formula, space group, system, functional, result
Mo5B6, "Cmmm, orthorhombic", -, DFT (PBEsol), cell length a 3.067 Å; lattice parameter b 22.28 Å; lattice constant c 3.131 Å; ρ 8.452 g cm⁻³; mean nearest-neighbour (NN) spacing 2.039 Å; shortest Mo nearest-neighbour distance 2.280 Å
RbMnTiF7, "Cmcm, orthorhombic", -, PBE+U, cell length a 6.536 Å; lattice parameter b 10.94 Å; lattice constant c 8.184 Å
ordered Ge0.5Si0.5O2, "Cc, monoclinic", "(001) biaxial strain, ε = -1.6%", PET-MAD-S 1.6 (machine-learned potential), E(ε) − E(0) 1.694 meV/atom; mean in-plane stress σ_∥ (positive = tensile) -1.107 GPa
Hg3Cd3STe5, "Pmmm, orthorhombic", -, SevenNet-l3i5 (machine-learned potential), mean atomic volume 27.9 Å³ per atom